Task: estimate the r2SCAN-D4//ωB97X-D3(BJ) result for the pre-reaction complex of the gas-phase reaction CH3CH2OH + SiF(OSiH3)3 → HF + Si(OSiH3)3(OCH2CH3) (singlet; second reactant: a molecular model of a fluoride; surface modeled: silica) (remark: not checked against measurements).
Answer: enthalpy relative to the separated reactants at 298 K -32.7 kJ/mol

Q: What does r2SCAN-D4//ωB97X-D3(BJ) give for the product complex of the gas-phase ligand exchange Si(OCH3)4 + AlH3 → SiH(OCH3)3 + AlH2(CH3O) (singlet) (remark: not checked against measurements)?
A: The enthalpy relative to the separated reactants at 298 K is -128.3 kJ/mol.

Task: estimate the PBE0-D3(BJ)//ωB97X-D3(BJ) result for the reactant complex of the gas-phase reaction MoO2Br2 + Si(OH)2(OSiH3)2 → MoO2(OSi(OH)(OSiH3)2)Br + HBr (singlet; second reactant: a molecular model of a geminal silanol; surface modeled: silica) (remark: not checked against measurements).
Answer: enthalpy relative to the separated reactants at 298 K -41.7 kJ/mol

Task: estimate the PBE0-D3(BJ)//ωB97X-D3(BJ) result for the reactant complex of the gas-phase reaction Hf(CH3)2Cp2 + HOSiH2OSiH2OH → Hf(OSiH2OSiH2OH)(CH3)Cp2 + CH4 (singlet; path: proton relay through the neighboring OH; second reactant: a molecular model of a pair of neighbouring silanols; surface modeled: silica) (remark: not checked against measurements).
Answer: enthalpy relative to the separated reactants at 298 K -29.8 kJ/mol

Q: What does PBE0-D3(BJ)//ωB97X-D3(BJ) give for the pre-reaction complex of the gas-phase reaction SiCl(CH3)3 + HOSiH2OSiH2OH → Si(CH3)3(OSiH2OSiH2OH) + HCl (singlet; second reactant: a molecular model of a pair of neighbouring silanols; surface modeled: silica) (remark: not checked against measurements)?
A: The enthalpy relative to the separated reactants at 298 K is -31.0 kJ/mol.

Task: estimate the ωB97M-V//ωB97X-D3(BJ) result for the product complex of the gas-phase reaction Hf(CH3)2Cp2 + Si(NH2)4 → Hf(NHSi(NH2)3)(CH3)2Cp + CpH (singlet; second reactant: a molecular model of an amino group; surface modeled: silicon nitride) (remark: not checked against measurements).
Answer: enthalpy relative to the separated reactants at 298 K 20.2 kJ/mol

Task: estimate the r2SCAN-D4//ωB97X-D3(BJ) result for an intermediate in the gas-phase ligand metathesis CuCl + Al(CH3)3 → Cu(CH3) + Al(CH3)2Cl (singlet, with both the old and the new bonds) (remark: not checked against measurements).
Answer: enthalpy relative to the separated reactants at 298 K -172.8 kJ/mol

Q: What does r2SCAN-D4//ωB97X-D3(BJ) give for the pre-reaction complex of the gas-phase protolysis TiCl4 + CH3OH → Ti(CH3O)Cl3 + HCl (singlet) (remark: not checked against measurements)?
A: The enthalpy relative to the separated reactants at 298 K is -46.9 kJ/mol.